Computed values

With PET-OMat-S (machine-learned potential), we obtain for monoclinic HfTi₂NiSi₄ [Pm] (remark: without LO-TO splitting) a top optical phonon of 434 cm⁻¹.
With DFT (PBEsol), we obtain for trigonal LaScO₃ [P3m1] (in the LaLuO₃ lattice) (remark: without LO-TO splitting) a top optical phonon of 574 cm⁻¹.
With SevenNet-l3i5 (machine-learned potential), we obtain for hexagonal CuRhP [P6̄2m] (remark: without LO-TO splitting) a top optical phonon of 362 cm⁻¹.
Calculations on trigonal NbW₃CrN₅ [P3m1] with PET-OMat-S (machine-learned potential) (remark: without LO-TO splitting) yield a top optical phonon of 633 cm⁻¹.
Calculations on monoclinic Y₂ScBN₄ [Cm] with MACE-MPA-0 (machine-learned potential) (remark: without LO-TO splitting) yield a top optical phonon of 1570 cm⁻¹.
With PET-OMat-S (machine-learned potential), we obtain for rhombohedral WTiSi₂ [R3̄m] (remark: without LO-TO splitting) a top optical phonon of 382 cm⁻¹.
Calculations on hcp Cu (uniaxial ε_[112̄0] = +3%, ε_⊥ = 0) with MACE-MPA-0 (machine-learned potential) (remark: without LO-TO splitting) yield a top optical phonon of 226 cm⁻¹.
With r2SCAN meta-GGA, we obtain for hexagonal SrSi₂ [P6/mmm] (remark: without LO-TO splitting) a top optical phonon of 412 cm⁻¹.
Calculations on rhombohedral HfWTi₃C₅ [R3m] with PET-OMAD-S (machine-learned potential) (remark: without LO-TO splitting) yield a top optical phonon of 712 cm⁻¹.
Calculations on orthorhombic Cd₃Se₂Te [Cmc2₁] (ε_[100] = -1.2%, uniaxial) with bond-order (force field) (remark: without LO-TO splitting) yield a top optical phonon of 224 cm⁻¹.
Calculations on SrSc2SnO6 [R32] with DFT (PBEsol) (remark: without LO-TO splitting) yield a top optical phonon of 726 cm⁻¹.
With DFT-LDA, we obtain for a freestanding sheet of SnCdO₂ (remark: without LO-TO splitting) a top optical phonon of 554 cm⁻¹.
Calculations on tetragonal SrCaPb₂S₆ [I4̄2m] with MACE-MPA-0 (machine-learned potential) (remark: without LO-TO splitting) yield a top optical phonon of 499 cm⁻¹.
Calculations on rhombohedral CaGa₂As₂ [R3̄m] (ε_[112̄0] = +2%, uniaxial) with DFT (PBE) (remark: without LO-TO splitting) yield a top optical phonon of 262 cm⁻¹.
Calculations on trigonal InGaSe₂ [P3̄m1] (+2.4% (0001) biaxial strain) with r²SCAN+rVV10 (remark: without LO-TO splitting) yield a top optical phonon of 262 cm⁻¹.
With r²SCAN+D3(BJ), we obtain for trigonal HfSnS₂Se₂ [P3m1] (ε_[112̄0] = -1.5%, uniaxial) (remark: without LO-TO splitting) a top optical phonon of 336 cm⁻¹.
Calculations on Rh2P [Pnma] with PET-OMat-S (machine-learned potential) (remark: without LO-TO splitting) yield a top optical phonon of 408 cm⁻¹.
With DFT (PBEsol), we obtain for YAu2 [I4/mmm] (remark: without LO-TO splitting) a top optical phonon of 173 cm⁻¹.
Calculations on cubic ScAl₃N₄ [Pm3̄m] (ε_[110] = +3%, uniaxial) with DFT (PBEsol) (remark: without LO-TO splitting) yield a top optical phonon of 723 cm⁻¹.
Calculations on trigonal Mo₄SeTe₇ [P3m1] with rVV10 (remark: without LO-TO splitting) yield a top optical phonon of 293 cm⁻¹.
With DFT (PBEsol), we obtain for cubic SrF2 [Fm-3m] (remark: without LO-TO splitting) a top optical phonon of 284 cm⁻¹. In the lab, it shows a highest zone-centre phonon of 383 cm⁻¹ (fluorite, 300 K).
Calculations on hexagonal Li₂AgP [P6₃/mmc] with DFT (PBE) (remark: without LO-TO splitting) yield a top optical phonon of 435 cm⁻¹.
Calculations on trigonal Sc₄InBN₆ [P3m1] with MACE-MPA-0 (machine-learned potential) (remark: without LO-TO splitting) yield a top optical phonon of 1077 cm⁻¹.
Calculations on hexagonal WMoO₄ [P6̄m2] (-3% (0001) biaxial strain) with PET-OMat-S+D3(BJ) (machine-learned potential) (remark: without LO-TO splitting) yield a top optical phonon of 768 cm⁻¹.